Calculated properties

With PBE, we obtain for monoclinic Mg₂ZnSi₃N₆(010) surface (Cm, no. 8) (13.8 Å slab) a CBM depth below vacuum of 3.34 eV.

With LDA, we obtain for the (112̄0) surface of rhombohedral GaAl₄P₅ (gallium aluminum phosphide) (R3m, no. 160) (7.7 Å slab) a CBM depth below vacuum of 4.62 eV.